{"formula": "gaseous Os3(C5HF6N2)(CO)10H (C5HF6N2 has SMILES FC(F)(F)c1cc(C(F)(F)F)[n-]n1)", "case": "from the crystal with space group P21/c, 4 formula units per primitive cell", "xc": "rev-vdW-DF2", "dipole moment magnitude [D]": 0.79, "⟨Os–C⟩ [Å]": 1.925, "⟨Os–N⟩ [Å]": 2.141, "mean Os-Os bond length [Å]": 2.908, "mean bridged Os-Os distance [Å]": 2.924}
{"formula": "pair of neutral Li and Si atoms in vacuum", "case": "lowest electronic state found, positive if the Si end is positive", "xc": "scalar-relativistic r2SCAN", "electric dipole moment at an internuclear distance of 1.2 Å [D]": -1.59, "electric dipole moment at an internuclear distance of 1.3 Å [D]": -1.72, "electric dipole moment at an internuclear distance of 1.4 Å [D]": -3.20, "electric dipole moment at an internuclear distance of 1.5 Å [D]": -3.61, "electric dipole moment at an internuclear distance of 1.6 Å [D]": -3.90, "electric dipole moment at an internuclear distance of 1.8 Å [D]": -4.41}